Calculated properties

NiCoGeSi (P2_1, #4), -0.8% biaxial strain in the (001) plane; WC; density of states within about 0.2 eV of the Fermi level: 0.431 states/eV per atom; energy relative to the unstrained cell: 1.208 meV/atom; mean in-plane stress, positive in tension: -2.280 GPa
AlCuIr (F-43m, #216); PBE; density of states within about 0.2 eV of the Fermi level: 0.466 states/eV per atom; mean Fermi velocity: 4.828 10⁵ m/s; Drude plasma energy (mean over directions): 4.553 eV; resistivity times mean free path, ρλ (mean over directions): 14.02 10⁻¹⁶ Ω m²
fluorite-type purple plague; r2SCAN+D4; density of states within about 0.2 eV of the Fermi level: 0.293 states/eV per atom; mean Fermi velocity: 11.26 10⁵ m/s; shear modulus (Hill average): 45.96 GPa; Young's modulus (Hill average): 122.6 GPa; elastic constant C11: 165.7 GPa; elastic constant C12: 101.2 GPa
TaN (tantalum nitride) (P6_3/mmc, #194); PBE+SOC; density of states within about 0.2 eV of the Fermi level: 0.223 states/eV per atom
Al4Ni2CoCu (Pmmm, #47), +2% uniaxial strain along [010]; PBE; density of states within about 0.2 eV of the Fermi level: 0.463 states/eV per atom
β-tin; revTPSS; density of states within about 0.2 eV of the Fermi level: 0.460 states/eV per atom; mean Fermi velocity: 13.13 10⁵ m/s
rock-salt titanium nitride (Fm-3m, #225); RPBE; density of states within about 0.2 eV of the Fermi level: 0.439 states/eV per atom; mean Fermi velocity: 6.843 10⁵ m/s; shear modulus (Hill average): 177.8 GPa; Young's modulus (Hill average): 434.9 GPa; elastic constant C11: 541.8 GPa; elastic constant C12: 121.9 GPa; vs measured: shear modulus 210 GPa (polycrystal, 298 K), Young's modulus 450 GPa (298 K), C11 625 GPa (cubic), C12 165 GPa (cubic)
WTiO4 (Cmmm, #65), -1.2% biaxial strain in the (001) plane; revPBE; density of states within about 0.2 eV of the Fermi level: 0.633 states/eV per atom